Computed values

When ordered In0.25Ga0.75Se (P3m1) is calculated with LDA, the calculated largest Eg near the Fermi energy is 0.462 eV and the calculated occupied-unoccupied gap is 0.462 eV.
When the (010) surface of GaAl2P2As (Imm2) (5.9 Å film) is calculated with HSE06@PBE, the calculated minimum direct band gap is 1.483 eV.
We ran MACE-MPA-0 (machine-learned potential) on ordered MgS0.75Te0.25 (Amm2) and found that its G_VRH is 14.29 GPa, its Hill Young's modulus EH is 38.97 GPa, its ω_max(Γ) of the simulation cell is 328.0 cm^-1, its Poisson's ratio from the Hill-averaged bulk and shear moduli is 0.364, its longitudinal sound velocity vl (polycrystalline) is 5.094 km s⁻¹ and its vt (polycrystal) is 2.357 km s⁻¹.
We ran PBEsol on the Al_Ni defect (site 2 of 3) in cobalt nickel silicide CoNi3Si4 (Pm) (under +2% of biaxial strain in the (100) plane (on the ordered crystal's own axes), 16.7% Al) and found that its length of lattice vector a is 5.149 angstrom, its cell length b is 3.304 angstrom, its lattice parameter c is 5.738 angstrom, its ⟨d⟩ from the doped site to its 10 NNs is 2.567 angstrom and its lattice volume change on a per-atom basis is 2.139 %.
We ran PBE on a (010) slab of ordered W0.75Mo0.25Si2 (Cmmm) (11.8 Å film) and found that its calculated energy gap is 0.0 eV.
We ran PBE on the neutral V_O defect (site 3 of 6) in ordered Hf0.25Zr0.75O2 (Amm2) (24-atom cell, from the pure elements) (remark: doubtful: it includes the strain energy of another functional's geometry) and found that its defect formation enthalpy ΔHf is 6.0 eV.
When a (11-20) slab of Al3PAs2 (P3m1) (5.9 Å film) is calculated with PBEsol, the conduction band minimum below the vacuum level is 5.2 eV.
We ran LDA on a sheet of W2MoS6 (Cm) (1 layer) and found that its VBM depth below vacuum is 6.0 eV.
When a (110) slab of beta-silicon carbide (4.6 Å film, hydrogen-capped) is calculated with SevenNet-l3i5 (machine-learned potential), the E_surf with the bulk solid and H2 molecules as reference states is -0.127 J/m2.
When the (010) surface of LiC (Immm) (7.2 Å film) is calculated with PBEsol, the VBM depth below vacuum is 6.2 eV.
We ran PBEsol on a (110) slab of titanium molybdenum nitride TiMoN (Imma) (7.4 Å film) and found that its surface energy γ is 2.9 J/m2.
When a (010) slab of In3PAsSb (Imm2) (6.5 Å film) is calculated with PBE, the conduction band minimum below the vacuum level is 4.6 eV.
When K2NaTaNb2O9 (Pm) is calculated with revTPSS, the calculated energy gap is 2.1 eV.
We ran PBEsol on a (100) slab of gallium orthophosphate (GaPO4) (I-4) (4.9 Å film) and found that its mean nearest-neighbour distance is 1.582 angstrom, its geometric slab thickness excluding atomic radii is 4.327 angstrom and its minimum interatomic distance is 1.464 angstrom.
We ran RPBE on the (001) surface of rock-salt InP (Fm-3m) (8.2 Å film) (remark: doubtful: it includes the strain energy of another functional's geometry) and found that its surface energy γ is 0.2 J/m2. In the lab, InP (F-43m) shows a surface energy of 0.86 J/m² (single crystal, (110) face, indentation bend fracture).
When Cd6S4TeSe (C222) is calculated with HSE06, the calculated energy gap is 1.6 eV.